C–O bond scission in CO* to give C* + O* on the Ir(111) surface precovered with 7.8 CO/nm², A = 1.03 nm² by optB88-vdW//rev-vdW-DF2 (remark: not checked against measurements; the layer rearranges into a higher form than its reference, and a lower one may exist) → reaction energy with each species adsorbed separately 1.53 eV
α-cristobalite SiO₂(101) surface with 4.9 single silanol groups/nm², reaction O-SiH3* + OH → O-SiH2(OH)* + H (ligand's substitution by a radical; following O-H* + SiH3(NiPr2) → O-SiH3* + HNiPr2; the grafted Si is bonded to one O of the surface), simulation cell of area 1.63 nm² by HSE06-D3(BJ)//r²SCAN+rVV10 (remark: not checked against measurements) → net energy change from isolated reactants to isolated products -2.01 eV, energy of the adsorbed products relative to the separated reactants, prior to desorption -2.06 eV, energy cost of releasing the product molecule from the surface into the gas phase 0.05 eV
Ge(001)-(2×1):Cl surface, apart from the reacting sites, reaction Br* + H* → HBr(g) (recombinative desorption) at the two atoms of one dimer (Ge-Br and Ge-H), surface supercell of 2.56 nm² by HSE06-D3(BJ)//r²SCAN+rVV10 (remark: not checked against measurements) → reaction energy with products at infinite separation 2.16 eV, ΔE_rxn (adsorbed products, before desorption) 1.50 eV, E_des (product) 0.66 eV
the reaction HCOOH* + Cl* → HCOO* + HCl* on Rh(211) precovered with 5.6 Cl per nm², 1.07 nm² cell by rev-vdW-DF2 (remark: not checked against measurements) → reaction energy with each species adsorbed separately 0.37 eV